Mo4SSe6Te in Pm was studied in r2SCAN+D3(BJ), where its lattice constant a equals 5.734 Å, its lattice constant b equals 3.313 Å and its lattice constant c equals 13.12 Å.
Within r²SCAN, SrCuP in P-6m2 is found to have a lattice constant a of 4.072 Å and a lattice constant c of 4.338 Å.
Substitutional Bi on the Pb site (Bi(Pb)) (next to 1 S and 5 Se) in ordered PbSe0.5S0.5 in P4/nmm (1/16 substitution) was studied in r²SCAN, where its lattice constant a equals 4.302 Å, its lattice constant c equals 12.10 Å, its mean distance from the doped site to its 6 nearest neighbours equals 2.969 Å and its change in volume per atom equals -0.471 %.
Within HSE06, Ge2Si5 in I-4m2 is found to have a lattice constant a of 3.895 Å and a lattice constant c of 38.47 Å.